At the r2SCAN level, Cu$_{2}$Fe$_{3}$S$_{3}$ (I$\bar{4}$m2, #119) shows a net magnetic moment of 1.25 μB per atom.
At the r²SCAN+rVV10 level, VSe$_{5}$ (Cmcm, #63) shows a density of 5.17 g/cm³, an energy above competing phases of 15 meV/atom, a cohesive energy of 3.49 eV/atom and a states at Fermi level of 0.02 per eV per atom.
At the r2SCAN level, CoMn2O5(OH) (Pmn21) shows a shear modulus of 144 GPa and a Young's modulus of 352 GPa.
According to r²SCAN+rVV10, CaLa$_{2}$IrO$_{6}$ (P2$_{1}$/m, #11) has a formation energy of -2.81 eV per atom.
According to r²SCAN+U, pyrochlore Y$_{2}$Mn$_{2}$O$_{7}$ has a bulk modulus of 205 GPa.
At the HSE06 level, Na$_{3}$FeSc$_{2}$Ir$_{2}$O$_{9}$ (P$\bar{6}$m2, #187) shows a calculated band gap of 0.93 eV.
At the r2SCAN level, SrCuAsF$_{7}$ (P$\bar{1}$, #2) (remark: the magnetic order is undecided) shows a net magnetic moment of 0.10 μB per atom.
According to a fit to the RPA's screening (on r²SCAN's bands), KClO$_{3}$ phase II (R3m, #160) has an inverse range of the screening of 1.41 Å⁻¹.